Computed values

## adsorbed tungsten cluster of 5 atoms on clean AlN(101̄0), lowest heaped or upright form
r²SCAN+rVV10 results
smallest W-W separation within the cluster: 2.31 Å
closest contact with a surface N atom: 1.97 Å
net atomic charge summed over the cluster, Bader method: 0.31 e
sum of the Hirshfeld spin moments of the cluster atoms: 1.3 Bohr magnetons
cluster adhesion energy referenced to the unrelaxed gas-phase cluster in its supported shape (positive means bound): 8.24 eV

## W6/MoS₂ monolayer, freestanding, with 1 in 16 top S atoms vacant, lowest flat-lying form
r²SCAN+rVV10 results
remark: the flat form isn't level
smallest W-W separation within the cluster: 2.32 Å
closest contact with a surface S atom: 2.40 Å
net atomic charge summed over the cluster, Bader method: 2.06 e
sum of the Hirshfeld spin moments of the cluster atoms: 0.1 Bohr magnetons
cluster adhesion energy referenced to the unrelaxed gas-phase cluster in its supported shape (positive means bound): 8.94 eV

## adsorbed tungsten cluster of 4 atoms on clean TaC(100), lowest heaped or upright form
r²SCAN+rVV10 results
smallest W-W separation within the cluster: 2.45 Å
closest contact with a surface C atom: 2.01 Å
net atomic charge summed over the cluster, Bader method: 0.51 e
sum of the Hirshfeld spin moments of the cluster atoms: 0.3 Bohr magnetons
cluster adhesion energy referenced to the unrelaxed gas-phase cluster in its supported shape (positive means bound): 10.27 eV

## 4-atom W nucleus on W(110) (homoepitaxy), lowest heaped or upright form
r²SCAN+rVV10 results
smallest W-W separation within the cluster: 2.38 Å
closest contact with a surface W atom: 2.52 Å
net atomic charge summed over the cluster, Bader method: 0.01 e
sum of the Hirshfeld spin moments of the cluster atoms: 0.0 Bohr magnetons
cluster adhesion energy referenced to the unrelaxed gas-phase cluster in its supported shape (positive means bound): 15.62 eV

## 4-atom tungsten cluster on the (110) surface of tantalum, lowest heaped or upright form
r²SCAN+rVV10 results
smallest W-W separation within the cluster: 2.36 Å
closest contact with a surface Ta atom: 2.52 Å
net atomic charge summed over the cluster, Bader method: -1.06 e
sum of the Hirshfeld spin moments of the cluster atoms: 0.0 Bohr magnetons
cluster adhesion energy referenced to the unrelaxed gas-phase cluster in its supported shape (positive means bound): 15.12 eV